Computed values

Within r2SCAN+U, TaTiO4 (space group Cmm2) is found to have an electron mass parallel to the b-axis of 1.4 mₑ, an electron mass parallel to the a-axis of 3.1 mₑ and an electron m* (∥ c) of 3.7 mₑ. Within DFT (r2SCAN), Co3Mn2Si (space group Cmmm) is found to have a logarithmic volume derivative of the magnetic moment of 0.41 and a bulk modulus of 210 GPa.